{"formula": "GaN (10-10)/HfNi2Si2 interface", "xc": "r²SCAN", "specific interfacial energy [J/m2]": 1.66}
{"formula": "Si (110)/ScH2 interface", "xc": "r²SCAN", "specific interfacial energy [J/m2]": 0.89}
{"formula": "Pd2Ga on Ge(110)", "xc": "r²SCAN", "specific interfacial energy [J/m2]": 0.56}
{"formula": "Si (110)/PdGe interface", "xc": "r²SCAN", "specific interfacial energy [J/m2]": 0.51}
{"formula": "Si (111)/V3Si interface, with interfacial Pt", "xc": "r²SCAN", "specific interfacial energy [J/m2]": 0.18}
{"formula": "Si (100)/Zr2Si interface, with interfacial Al", "xc": "r²SCAN", "specific interfacial energy [J/m2]": 0.60}
{"formula": "ZnO (000-1)/Ni2P interface", "xc": "r²SCAN", "specific interfacial energy [J/m2]": 1.21}
{"formula": "GaN (000-1)/YAs interface", "xc": "r²SCAN", "specific interfacial energy [J/m2]": 1.53}